First-principles data

(11$\bar{2}$0) InGaNAs surface in R3m, No. 160, 7.4 Å thick layer by PBE => ionization potential 4.99 eV
YBiGa2O6 in R3, neutral Ga vacancy (site 1 of 2), 30-atom cell by PBE => net spin moment of the cell 0.987 μB, largest spin moment on one atom 0.140 μB
VSSe in P3m1, No. 156, nanosheet, 3-layer stack by SCAN => density of states within about 0.2 eV of the Fermi level 0.736 states/eV per atom
InAl$_3$O$_6$ in R3, No. 146, neutral Al vacancy (site 1 of 3), 40-atom cell, chemical potentials of the pure elements by r2SCAN => formation energy 12.39 eV
TiMoN2 in P-3m1, (10-10) surface, 7.3 Å film by PBE => density of states within about 0.2 eV of the Fermi level 0.569 states/eV per atom
Mo$_4$SSe$_7$ in P3m1, No. 156, substitutional W on the Mo site (site 2 of 4), 1 out of 12 by r2SCAN+D3(BJ) => substitution energy 0.40 eV
Co$_3$PdAg$_5$Sn$_3$ in P3m1, No. 156 by MACE-MPA-0 (machine-learned potential) => formation energy 0.10 eV/atom
Fe$_2$CoNi in P4/mmm, No. 123 by WC => density of states within about 0.2 eV of the Fermi level 1.411 states/eV per atom, mean Fermi velocity 2.363 10⁵ m/s, spin polarisation near the Fermi level 39.85 %, largest spin moment on one atom 1.953 μB
BiSb$_3$Se$_2$Te$_4$, nanosheet by PBE+rVV10L => electron affinity 4.52 eV
Sb$_4$Se$_2$STe$_3$ in P1, No. 1 by PET-OMAD-S+D3(BJ) (machine-learned potential) => energy of mixing from Sb4S3Te3 and Sb4Se3Te3 in the P1 structure 1.186 meV/atom
layered hexagonal AlN, neutral Al vacancy, 48-site supercell by PBE => mean outward shift of the defect site's first shell of neighbours 0.130 Å, largest shift of a host atom 0.187 Å
(110) sphalerite ZnTe surface, 13.0 Å thick layer by PBE0@PBE => calculated smallest direct gap 3.287 eV [experiment: bulk ZnTe (F-43m): band gap 2.28 eV (298 K)]
Al, (111) slab, ~12 Å thick, outermost Al replaced by Sb by r2SCAN => calculated band gap 0.00 eV
Lu$_4$SO$_5$ in C2, No. 5 by PBEsol => shear modulus (Hill average) 44.62 GPa, Young's modulus (Hill average) 118.6 GPa, highest zone-centre vibration of the computed cell 593.3 cm⁻¹, energy of mixing from Lu2S3 and Lu2O3 in the R-3c structure 74.81 meV/atom, Poisson's ratio (Hill average) 0.329, longitudinal speed of sound in a polycrystal 4.398 km/s
Mg$_2$CdZn$_3$O$_6$ in R3, No. 146 by RPBE => volume 13.4 Å³/atom
rock salt AgCl in Fm$\bar{3}$m, No. 225, substitutional I on the Cl site, 1 out of 16 by PBE => substitution energy 0.36 eV
(11$\bar{2}$0) NiAg surface in P$\bar{6}$m2, No. 187, 6.8 Å thick layer by PBE => mean distance to the nearest neighbour 2.501 Å, distance between the film's outermost nuclei 5.802 Å, shortest distance between two atoms 2.311 Å
(110) CaV$_2$O$_6$ surface in C2/m, No. 12, 3.5 Å thick layer by PBE => calculated band gap 2.61 eV
HfWN2 in P-6m2, (11-20) surface, 5.8 Å film by PBEsol => work function 4.17 eV
Mo$_2$Ga$_5$ in P4/mbm, No. 127 by PBEsol (remark: doubtful: it includes the strain energy of another functional's geometry) => formation energy -0.13 eV/atom
In$_2$TeSe in C2/m, No. 12, nanosheet, 2-layer stack by LDA => ionization potential 5.32 eV
Sn$_3$WO$_8$ in Immm, No. 71 by LDA => density of states within about 0.4 eV of the Fermi level 0.261 states/eV per atom
MnFe in Pm$\bar{3}$m, No. 221 by r2SCAN => magnetic moment 3.17 μB/atom
Ge$_2$SiC in P3m1, No. 156 by SCAN => density of states within about 0.2 eV of the Fermi level 0.123 states/eV per atom